{"formula": "RbBiRh2O6", "sg": "R-3, #148", "xc": "GGA-PBEsol", "magnetic moment per atom [μ_B/atom]": 0.00}
{"formula": "Pt2Cd3", "sg": "P-3m1, #164", "xc": "r2SCAN+rVV10", "magnetic moment per atom [μ_B/atom]": 0.00}
{"formula": "Tl2Sn2S5", "sg": "C2/c, #15", "xc": "r2SCAN+rVV10", "magnetic moment per atom [μ_B/atom]": 0.00}
{"formula": "CaUO4", "sg": "R-3m", "xc": "r²SCAN", "magnetic moment per atom [μ_B/atom]": 0.00}
{"formula": "Y5Pd2Cd", "sg": "I4/mcm, #140", "xc": "r²SCAN", "magnetic moment per atom [μ_B/atom]": 0.09}
{"formula": "Ba2OTe", "sg": "P4/nmm, #129", "xc": "r2SCAN+rVV10", "magnetic moment per atom [μ_B/atom]": 0.00}
{"formula": "LaRe3B2", "sg": "P6/mmm, #191", "xc": "GGA-PBE", "magnetic moment per atom [μ_B/atom]": 0.00}
{"formula": "GaNbO4", "sg": "C2/m, #12", "xc": "r2SCAN+D4", "magnetic moment per atom [μ_B/atom]": 0.00}
{"formula": "CsTh2Te6", "sg": "Amm2, #38", "xc": "GGA-PBE", "magnetic moment per atom [μ_B/atom]": 0.00}
{"formula": "ThGa", "sg": "Cmcm, #63", "xc": "GGA-PBE", "magnetic moment per atom [μ_B/atom]": 0.00}
{"formula": "pyrite-type RhTe2", "xc": "r²SCAN", "magnetic moment per atom [μ_B/atom]": 0.00}
{"formula": "MoO2Cl2", "sg": "Fmm2", "xc": "r²SCAN", "magnetic moment per atom [μ_B/atom]": 0.00}
{"formula": "PbGeO3", "sg": "R-3, #148", "xc": "HSE06+D3", "magnetic moment per atom [μ_B/atom]": 0.00}
{"formula": "CuBe2GaSe4", "sg": "I-42m, #121", "xc": "HSE06+D3", "magnetic moment per atom [μ_B/atom]": 0.00}
{"formula": "GaAlS3", "sg": "Cc, #9", "xc": "r2SCAN+D4", "magnetic moment per atom [μ_B/atom]": 0.00}
{"formula": "Ba5Ta2Sb2O15", "sg": "P-3m1, #164", "xc": "r²SCAN", "magnetic moment per atom [μ_B/atom]": 0.00}
{"formula": "CsMgH3", "sg": "R-3m, #166", "xc": "r²SCAN", "magnetic moment per atom [μ_B/atom]": 0.00}
{"formula": "Sr2MgGe2O7", "sg": "P-421m, #113", "xc": "GGA-PBEsol", "magnetic moment per atom [μ_B/atom]": 0.00}
{"formula": "Sr4AsCl5", "sg": "Immm, #71", "xc": "r2SCAN+rVV10", "magnetic moment per atom [μ_B/atom]": 0.00}
{"formula": "YRh2B2C", "sg": "I4/mmm, #139", "xc": "r²SCAN", "magnetic moment per atom [μ_B/atom]": 0.00}
{"formula": "ScNi5", "sg": "P6/mmm, #191", "xc": "r²SCAN", "magnetic moment per atom [μ_B/atom]": 0.32}
{"formula": "B2 LuPd", "xc": "r²SCAN", "magnetic moment per atom [μ_B/atom]": 0.00}
{"formula": "Ac2MgSiAs", "sg": "P4/nmm, #129", "xc": "r²SCAN", "magnetic moment per atom [μ_B/atom]": 0.00}
{"formula": "Ba3IrC", "sg": "Immm, #71", "xc": "r2SCAN+rVV10", "magnetic moment per atom [μ_B/atom]": 0.00}